Calculated properties

DFT-HSE06 run on Ni2In3 (space group P-3m1, trigonal), W_Ni, 1 in 12 finished: density of states within about 0.4 eV of the Fermi energy = 0.309 states/eV per atom
r²SCAN+SOC run on Mo6PtNi (space group P4/mmm, tetragonal), Nb_Mo (next to 8 Mo and 4 Ni), 1 in 24 finished: density of states within about 0.4 eV of the Fermi energy = 0.872 states/eV per atom
DFT-PBEsol run on Ta4CoP (space group I422, tetragonal), C_P, 1 in 4 finished: density of states within about 0.4 eV of the Fermi energy = 0.710 states/eV per atom
DFT-PBEsol run on Hf4MnFe3 (space group P4/mmm, tetragonal) finished: density of states within about 0.4 eV of the Fermi energy = 0.662 states/eV per atom, degree of spin polarisation around E_F = -14.93 %, max. atomic spin moment m_s = 0.452 μB
DFT-r2SCAN run on Au2LiPO4 (space group I-4, tetragonal) finished: density of states within about 0.4 eV of the Fermi energy = 0.386 states/eV per atom
r²SCAN+D3(BJ) run on Sn2S3Te (space group P3m1), Ge substituting for Sn (next to 3 S and 3 Te), 1 in 8 finished: density of states within about 0.4 eV of the Fermi energy = 0.223 states/eV per atom
DFT-PBEsol run on τ-manganese aluminum (space group P4/mmm, tetragonal), Nb_Al, 6.25% Nb finished: density of states within about 0.4 eV of the Fermi energy = 0.635 states/eV per atom, degree of spin polarisation around E_F = -44.13 %, net magnetic moment of the simulation cell (spin only) = 34.2 μB, max. atomic spin moment m_s = 2.278 μB
DFT-r2SCAN run on Fe4CoPtNi2 (space group Pmm2, orthorhombic) finished: density of states within about 0.4 eV of the Fermi energy = 0.705 states/eV per atom, degree of spin polarisation around E_F = -64.17 %, max. atomic spin moment m_s = 3.159 μB
DFT (LDA) run on antiperovskite copper palladium nitride, Pt_Pd, 1 in 8 finished: density of states within about 0.4 eV of the Fermi energy = 0.144 states/eV per atom
DFT-HSE06 run on L12 VPd3, Al_Pd, 1 in 24 finished: density of states within about 0.4 eV of the Fermi energy = 0.275 states/eV per atom, degree of spin polarisation around E_F = 23.52 %, net magnetic moment of the simulation cell (spin only) = 15.37 μB, max. atomic spin moment m_s = 2.000 μB
LDA (VWN) run on purple plague (AuAl2) (space group Fm-3m) finished: density of states within about 0.4 eV of the Fermi energy = 0.302 states/eV per atom
WC run on WC-type ruthenium monoboride finished: density of states within about 0.4 eV of the Fermi energy = 0.304 states/eV per atom
SOGGA11 run on Co3Cu3Al8 (space group P-1, triclinic), neutral Va_Cu (10-fold site), 28-atom cell finished: density of states within about 0.4 eV of the Fermi energy = 0.399 states/eV per atom
DFT-HSE06 run on Ti5Te8 (space group C2/m, monoclinic), neutral Va_Ti (7-fold site), 26-atom cell finished: density of states within about 0.4 eV of the Fermi energy = 0.379 states/eV per atom
HSE12s run on Sc12In3Sn (space group P4/mmm, tetragonal) finished: density of states within about 0.4 eV of the Fermi energy = 1.294 states/eV per atom
DFT-r2SCAN run on D019 WIr3, Ta_W, 16.7% Ta finished: density of states within about 0.4 eV of the Fermi energy = 0.507 states/eV per atom
DFT-r2SCAN run on Ba2AuIn3Al4 (space group P-4m2) finished: density of states within about 0.4 eV of the Fermi energy = 0.348 states/eV per atom
DFT-HSE06 run on Ti5Sn3 (space group P63/mcm, hexagonal), Pb_Sn, 1 in 12 finished: density of states within about 0.4 eV of the Fermi energy = 0.514 states/eV per atom
r²SCAN+D3(BJ) run on 2H-tantalum disulfide finished: density of states within about 0.4 eV of the Fermi energy = 0.612 states/eV per atom
DFT-PBEsol run on ScCu4P2 (space group P42/mnm, tetragonal) finished: density of states within about 0.4 eV of the Fermi energy = 0.264 states/eV per atom
HISS run on PtNi7Ge5Si3 (space group Pm, monoclinic), Cu_Ni (site 2 of 7), 1 in 14 finished: density of states within about 0.4 eV of the Fermi energy = 0.217 states/eV per atom
DFT-r2SCAN run on In4HgSeTe2 (space group P2/m, monoclinic) finished: density of states within about 0.4 eV of the Fermi energy = 0.352 states/eV per atom
r²SCAN-L run on Mo3Cr (space group Pm-3n, cubic) finished: density of states within about 0.4 eV of the Fermi energy = 0.765 states/eV per atom
DFT (LDA) run on Sc2BiO2 (space group I4/mmm, tetragonal) finished: density of states within about 0.4 eV of the Fermi energy = 0.133 states/eV per atom
DFT-r2SCAN run on Ta3Ru (space group Fm-3m, cubic) finished: density of states within about 0.4 eV of the Fermi energy = 0.626 states/eV per atom
DFT-HSE06 run on Ta3Cr (space group P4/mmm, tetragonal), neutral B_i, 32-atom cell finished: density of states within about 0.4 eV of the Fermi energy = 0.825 states/eV per atom
HSE03 run on ScHfIr2 (space group Cmmm, orthorhombic) finished: density of states within about 0.4 eV of the Fermi energy = 0.357 states/eV per atom
DFT-HSE06 run on Co3PtAl4 (space group P4/mmm, tetragonal), Ni_Co (site 3 of 3), 1 in 12 finished: density of states within about 0.4 eV of the Fermi energy = 0.242 states/eV per atom
DFT-PBEsol run on Pd3Ag7 (space group P-1, triclinic), Cd_Ag (site 3 of 4), 1 in 21 finished: density of states within about 0.4 eV of the Fermi energy = 0.310 states/eV per atom
SCAN run on Nb2WCN2 (space group P-6m2, hexagonal), neutral Va_Nb, 24-atom cell finished: density of states within about 0.4 eV of the Fermi energy = 0.207 states/eV per atom
DFT-PBEsol run on Ir3Ni (space group P4/mmm, tetragonal), neutral Va_Ir (next to 12 Ir), 32-atom cell finished: density of states within about 0.4 eV of the Fermi energy = 1.225 states/eV per atom
DFT-PBEsol run on β-molybdenum diboride, Pd_Mo, 7.14% Pd finished: density of states within about 0.4 eV of the Fermi energy = 0.262 states/eV per atom